Calculated properties

At the r2SCAN meta-GGA level, Ca2Pt3Al9 [C2/c] shows a distance between the nearest platinum and aluminum atoms of 2.57 angstrom and a distance between the nearest calcium and aluminum atoms of 3.03 angstrom.